Within PBEsol, HfV₂SnS₈ (space group P2/m) (ISPIN = 1) is found to have an electronic DOS in a window of about ±0.4 eV centered on the Fermi energy of 0.644 states/eV per atom.

La₄Ni₄Ge₂AsP (space group Imm2) (uniaxial ε_[010] = +2.4%, ε_⊥ = 0) was studied in PBEsol, where its electronic DOS in a window of about ±0.4 eV centered on the Fermi energy equals 0.734 states/eV per atom, its energy difference ΔE with respect to the unstrained lattice equals 4.419 meV atom⁻¹ and its axial stress under uniaxial loading (tensile positive) equals 3.189 GPa.